Simulation summary

Hf2Ti2NbN5 (R-3m)
functional: PET-OMat-S (machine-learned potential)
cell volume per atom: 10.8 Å^3/atom

SnCl2F (I4/mmm), at 2 GPa
functional: PET-OMat-S+D3(BJ) (machine-learned potential)
cell volume per atom: 28.4 Å^3/atom

La4RhAg2In (R-3m)
functional: MACE-MPA-0 (machine-learned potential)
cell volume per atom: 27.3 Å^3/atom

MnFe3Co2Ni4 (Pmm2)
functional: PET-OMat-S (machine-learned potential)
cell volume per atom: 11.0 Å^3/atom

HfPdSb (P-62m)
functional: TM
cell volume per atom: 19.0 Å^3/atom

MgAu2CoC (P4/mmm)
functional: r2SCAN
cell volume per atom: 14.5 Å^3/atom

CoZn8 (P-62m)
functional: PET-OMat-S (machine-learned potential)
cell volume per atom: 14.4 Å^3/atom

Pb2Sn2S3Te (Pmm2), -2.4% uniaxial strain along [100]
functional: PBEsol
cell volume per atom: 26.6 Å^3/atom